* FeCoPd6 (P4/mmm): r²SCAN lowest optical phonon at the zone centre (negative if imaginary) 89.13 cm⁻¹
* C8H18N2Te4 (C2/m), at 2 GPa: r2SCAN+D3(BJ) lowest optical phonon at the zone centre (negative if imaginary) -64.89 cm⁻¹
* SrAlGeH (P3m1): LDA lowest optical phonon at the zone centre (negative if imaginary) 124.6 cm⁻¹
* C10H6Br6N2O2 (P-1): SevenNet-0+D3(BJ) (machine-learned potential) (remark: doubtful: it relaxed to a cell whose proportions differ from the given one's by over 8%) lowest optical phonon at the zone centre (negative if imaginary) 27.17 cm⁻¹
* Ce2S2Cl5 (Cmmm): SevenNet-0 (machine-learned potential) lowest optical phonon at the zone centre (negative if imaginary) 42.94 cm⁻¹
* ZrGaCd2 (I4/mmm): PET-OMAD-S (machine-learned potential) lowest optical phonon at the zone centre (negative if imaginary) 60.31 cm⁻¹
* Cs3WO8 (I-42m): PET-OMat-S (machine-learned potential) lowest optical phonon at the zone centre (negative if imaginary) 42.20 cm⁻¹
* GaB2P2Sb (P3m1): PET-OMAD-S (machine-learned potential) lowest optical phonon at the zone centre (negative if imaginary) 82.63 cm⁻¹
* BaMn4O7 (P6_3/m): SevenNet-0 (machine-learned potential) (remark: not the ground state) lowest optical phonon at the zone centre (negative if imaginary) 38.40 cm⁻¹
* FeRh2Al3 (P4/mmm): PET-OMat-S (machine-learned potential) lowest optical phonon at the zone centre (negative if imaginary) 119.2 cm⁻¹
* Ca2AgCuAs2 (P-6m2): MACE-MPA-0 (machine-learned potential) lowest optical phonon at the zone centre (negative if imaginary) 19.36 cm⁻¹
* CuAu2AgIn2 (R3m): PET-OMat-S (machine-learned potential) lowest optical phonon at the zone centre (negative if imaginary) 28.77 cm⁻¹
* HfTiRhAg3 (P4mm): SevenNet-l3i5 (machine-learned potential) lowest optical phonon at the zone centre (negative if imaginary) 75.74 cm⁻¹
* ordered Ba0.25Sr0.5Ca0.25Te (P2/m): r²SCAN lowest optical phonon at the zone centre (negative if imaginary) 48.51 cm⁻¹
* ZnSiO3 (R3c): vdW-DF (remark: doubtful: the cell may not be fully relaxed) lowest optical phonon at the zone centre (negative if imaginary) -72.58 cm⁻¹
* Hg7Cu (Fmmm): r²SCAN lowest optical phonon at the zone centre (negative if imaginary) -27.37 cm⁻¹
* BaMg2Hg3O6 (C2/m): GGA-PBEsol lowest optical phonon at the zone centre (negative if imaginary) 30.18 cm⁻¹
* Rh3Te2 (R32): PET-OMat-S (machine-learned potential) lowest optical phonon at the zone centre (negative if imaginary) 106.8 cm⁻¹
* AuCu2Al (P2_1/m): PET-OMAD-S (machine-learned potential) lowest optical phonon at the zone centre (negative if imaginary) 66.63 cm⁻¹
* SrPbMgH6 (P3m1): GGA-PBEsol (remark: doubtful: two programs disagree under PBEsol) lowest optical phonon at the zone centre (negative if imaginary) -192.1 cm⁻¹
* La4Au3Zn (Pmm2): SevenNet-0 (machine-learned potential) lowest optical phonon at the zone centre (negative if imaginary) 21.11 cm⁻¹
* Rb2NaCoH6 (P-3m1): BEEF-vdW lowest optical phonon at the zone centre (negative if imaginary) 60.90 cm⁻¹
* Li3CdSc8Ni4 (I4/mmm): PET-OMat-S (machine-learned potential) lowest optical phonon at the zone centre (negative if imaginary) 53.91 cm⁻¹
* ordered InP0.4As0.2Sb0.4 (I-4m2): GGA-PBEsol lowest optical phonon at the zone centre (negative if imaginary) 30.59 cm⁻¹
* Zr2Nb2Cr6CoNi (P2/m): MACE-MPA-0 (machine-learned potential) lowest optical phonon at the zone centre (negative if imaginary) 83.09 cm⁻¹
* Co6Al2BC (R-3m): PET-OMat-S (machine-learned potential) lowest optical phonon at the zone centre (negative if imaginary) 73.29 cm⁻¹
* InAlO3 (R3c), -3% biaxial strain in the (10-10) plane, other dimensions held: r²SCAN lowest optical phonon at the zone centre (negative if imaginary) 150.6 cm⁻¹, mean electronic relative permittivity 3.818, long-wavelength refractive index (mean over directions) 1.954
* ZrMoCN (P3m1): PET-OMat-S (machine-learned potential) lowest optical phonon at the zone centre (negative if imaginary) 71.71 cm⁻¹
* Pb2MgZnS4 (Pm): GGA-PBEsol lowest optical phonon at the zone centre (negative if imaginary) 22.59 cm⁻¹, mean electronic relative permittivity 6.561, long-wavelength refractive index (mean over directions) 2.561
* TiO2 (P6_3/mmc), at 8 GPa: GGA-PBEsol lowest optical phonon at the zone centre (negative if imaginary) -155.4 cm⁻¹, mean electronic relative permittivity 3.159, long-wavelength refractive index (mean over directions) 1.777, birefringence (extraordinary less ordinary index) 0.007; vs experimental value: TiO2 (anatase, I41/amd) at ambient pressure: refractive index = 2.5612 (at 589.3 nm); TiO2 (rutile, P42/mnm) at ambient pressure: electronic permittivity = 7 (single crystal, direction not clearly stated), size of the birefringence = 0.279 (single crystal, at 650 nm)
* CsCuAs (C2/m): PET-OMAD-S (machine-learned potential) lowest optical phonon at the zone centre (negative if imaginary) 34.69 cm⁻¹
* CO2 phase I, at 1 GPa: LDA lowest optical phonon at the zone centre (negative if imaginary) 86.31 cm⁻¹